A Cl atom (bonded to Hf of the surface) of reacted SiMeCl3 (split into CH3Cl2Si (on O) and Cl (on Hf)) on amorphous HfO$_2$ with 6.7 OH groups/nm² (adsorbed at a surface density of 0.84 × 10¹⁴ per cm²) was studied in r²SCAN+rVV10 (remark: one small patch, and a learned potential made the glass; other products may be lower), where its bond length Cl-Hf (to the surface) equals 2.56 Å and its height above the adsorbate-free surface's top heavy atom equals -1.1 Å.